Calculated properties

[PBE+D3] InGa2Al3As6 in P31m: atomic volume = 24.0 Å3/atom
[PBE0] Sr4GeBr4 in P-43m, on the lattice of Ca4GeBr4: computed bandgap = 1.49 eV